First-principles data

Formula & Symmetry & System & Functional & Result \\
\hline
Mn$_{3}$Te$_{4}$Zn & No. 215 & in the ZnCd$_{3}$Te$_{4}$ lattice & DFT-PBEsol & magnetic moment 1.87 μB per atom \\
LiOsO3 & R-3c & -1.5% biaxial strain in the (10-10) plane & DFT-PBE & density of states within about 0.2 eV of the Fermi level 0.507 states/eV per atom; energy relative to the unstrained cell 3.735 meV/atom; mean in-plane stress, positive in tension -4.113 GPa \\
Mo2V2S5Se3 & P3m1 & - & PBE+D3(BJ) & formation energy -0.88 eV per atom \\
ordered CoGe$_{0.5}$Si$_{0.5}$ & No. 14 & - & MACE-MPA-0 (machine-learned potential) & volume 12.5 Å³ per atom \\